Calculated properties

| crystal | space group | system | theory | remark | result |
|---|---|---|---|---|---|
| MgTiGa₂ | P4/mmm | Al at the Mg position, substitution level 1/8 | r²SCAN+D3(BJ)-ATM | - | average DOS within approximately ±0.4 eV of the Fermi level 0.406 states/eV per atom |
| ordered NaSe₀.₂₅S₀.₇₅ | P3m1 | - | DFT-PBEsol | - | S-wave velocity of the polycrystalline material 2.436 km/s; elastic-constant Debye temperature TD 286.4 K |
| InGa₂AlSb₄ | P-4m2 | - | DFT (LDA) | doubtful: the result may owe much to the strain of another method's geometry | calculated E_LUMO − E_HOMO 0.000 eV |
| Ta3Pd | Cmmm | (100) surface, 6.9 Å film | DFT-r2SCAN | - | calculated Eg 0.00 eV |